We ran r²SCAN+rVV10 on TlSrPO4 [P21/m] and found that its DOS effective mass m*_DOS (holes) is 15 m_0, its effective density of states in the valence band at room temperature is 1.5e+21 per cm³ and its energy separation between the two highest valence bands is 0.00 eV. When ZrTe5 [Cm] is calculated with r²SCAN+rVV10, the DOS effective mass m*_DOS (holes) is 1.8 m_0, the effective density of states in the valence band at room temperature is 6e+19 per cm³ and the energy separation between the two highest valence bands is 0.21 eV. When TmI3 (thulium iodide) [C2/m] is calculated with r²SCAN+rVV10, the DOS effective mass m*_DOS (holes) is 2.0 m_0, the effective density of states in the valence band at room temperature is 7e+19 per cm³ and the energy separation between the two highest valence bands is 0.00 eV. When Na(H2SeO3)(HSeO3) [Pc] is calculated with DFT-r2SCAN, the DOS effective mass m*_DOS (holes) is 7.9 m_0, the effective density of states in the valence band at room temperature is 5.5e+20 per cm³ and the energy separation between the two highest valence bands is 0.00 eV. When RhTeI [C2/m] is calculated with r²SCAN+rVV10, the DOS effective mass m*_DOS (holes) is 3.3 m_0, the effective density of states in the valence band at room temperature is 1.5e+20 per cm³ and the energy separation between the two highest valence bands is 0.08 eV. We ran r²SCAN+rVV10 on MoO2Cl2 [Pmm2] and found that its DOS effective mass m*_DOS (holes) is 5.6 m_0, its effective density of states in the valence band at room temperature is 3.3e+20 per cm³ and its energy separation between the two highest valence bands is 0.18 eV. When AgS3Br [P-1] is calculated with r²SCAN+rVV10, the DOS effective mass m*_DOS (holes) is 2.7 m_0, the effective density of states in the valence band at room temperature is 1.1e+20 per cm³ and the energy separation between the two highest valence bands is 0.07 eV. When GeTaF7 [P2_1] is calculated with r²SCAN+rVV10, the DOS effective mass m*_DOS (holes) is 9.2 m_0, the effective density of states in the valence band at room temperature is 7e+20 per cm³ and the energy separation between the two highest valence bands is 0.00 eV.